Within PBEsol, trigonal Al5 Cu1 (space group P3̄m1) is found to have an ab-plane electron-phonon resistivity at 300 K of 5.725 μΩ·cm, a ρc (phonon-limited, 300 K) of 8.783 μΩ·cm, an electron-phonon interaction constant lambda of 0.553 and a mean free path le of conduction electrons at 300 K of 11.31 nm. Within Tersoff (force field), orthorhombic ordered Si₀.₅Ge₀.₅ (space group Fmmm) (3 GPa) (remark: doubtful: it relaxed to a cell whose proportions differ from the given one's by over 8%) is found to have a volume per atom of 22 Å³ per atom.